Computed values

With DFT (r2SCAN), we obtain for monoclinic Sc6P3SeS2 (C2/m) a S 3p electron count per atom (filled states) of 4.8 and a barycentre of the filled part of the S 3p band referenced to the Fermi energy of -5.11 eV.

With DFT (r2SCAN), we obtain for BaSrSi2 (Amm2) a real part of the relative permittivity at 633 nm of 11 and a dielectric loss factor ε″ at 633 nm wavelength of 12.

With r2SCAN+rVV10, we obtain for trigonal NaLiCeCl6 (P-31c) an E_f of -2.2 eV atom⁻¹.

With DFT (r2SCAN), we obtain for TaCrB (Pnma) a Fermi-level DOS projected onto Ta 5d orbitals (per eV per Ta atom) of 0.37, a Fermi-level DOS projected onto Cr 3d orbitals (per eV per Cr atom) of 0.63 and a Fermi-level DOS projected onto B 2p orbitals (per eV per B atom) of 0.057.

Calculations on cubic Fr2BiCuCl6 (Fm-3m) with r2SCAN+rVV10 yield a shortest Cu–Cl distance of 2.51 angstrom, a shortest Bi–Cl distance of 2.73 angstrom and a shortest Fr–Cl distance of 3.70 angstrom.

With r2SCAN+rVV10, we obtain for orthorhombic Ca2GaSbSe5 (Cmc2_1) an electron effective mass m* of 0.25 m_0.

Calculations on monoclinic AgBi2Se3Cl (P2_1/m) with r2SCAN+rVV10 yield an elastic modulus c44 of 17.1 GPa, an elastic modulus c55 of 22.9 GPa, an elastic modulus c66 of 23.5 GPa, an elastic modulus c15 of -6.2 GPa, an elastic modulus c25 of -3.9 GPa and an elastic modulus c35 of -2.6 GPa.

With DFT (r2SCAN), we obtain for hexagonal Hf2TaMn3 (P6_3/mmc) a Mn spin moment magnitude (with SOC) of 2.86 μB.

With DFT (r2SCAN), we obtain for monoclinic CuFeSe4 (P2_1/c) a product of resistivity and electron mean free path along the least favourable axis of 32.1 ×10⁻¹⁶ Ω m².

With DFT (r2SCAN), we obtain for orthorhombic Ca2IrPdP2 (Pmc2_1) an interband ε2 averaged over 800–2500 nm of 14.

Calculations on rhombohedral TiZn6 (R-3m) with DFT (r2SCAN) yield an ε2^inter(3 eV) of 22 and an ε2^inter(5 eV) of 9.8.

Calculations on HfCrSi (Pnma) with DFT (r2SCAN) (remark: metallic, and in good metals electrons carry most of the heat) yield a Pugh's ductility index (B/G) of 1.38, a compressional wave velocity of 5.40 km/s, a sound velocity vT (shear mode) of 3.28 km/s, an average acoustic velocity of 3.62 km/s, a T_Debye of 429 K and a minimum lattice contribution to the thermal conductivity of 1.1 W/(m K).